* a-In–Ga–Zn–O with cation ratio In:Ga:Zn = 2:1:3, Zn atom (bonded to 4 O at 2.03 to 2.14 Å), defect-free, melt-quenched sample 4: r2SCAN meta-GGA (remark: such values missed their lab check; a learned potential made the glass) quadrupole coupling C_Q of ⁶⁷Zn 22.6 MHz, field-gradient asymmetry η 0.26
* amorphous Ga-Zn oxide (Ga:Zn = 1:2), Zn atom (bonded to 5 O; 3.58 Å from the defect) at an O vacancy (charge +2; the missing O was bonded to 1 Ga and 2 Zn; nearest metals Zn at 1.8 Å, Ga at 1.9 Å, Zn at 2.2 Å, Ga at 3.1 Å and Zn at 3.4 Å): r2SCAN meta-GGA (remark: such values missed their lab check; a learned potential made the glass; includes a lasting rearrangement of the glass) quadrupole coupling C_Q of ⁶⁷Zn 11.3 MHz, field-gradient asymmetry η 0.33